Formula  Space group  Functional  Result
orthorhombic Cr5Ga  No. 65  r2SCAN  mean Bader effective charge QB of Cr 0.11 e; mean Bader effective charge QB of Ga -0.56 e
trigonal Ni10Ga6B  No. 162  r2SCAN  electron occupation of the 3d subshell per nickel atom 8.9; centroid of the occupied Ni 3d PDOS (EF = 0) -2.06 eV; electron occupation of the 4s subshell per gallium atom 1.2; centroid of the occupied Ga 4s PDOS (EF = 0) -7.44 eV; electron occupation of the 4p subshell per gallium atom 2.5; centroid of the occupied Ga 4p PDOS (EF = 0) -4.26 eV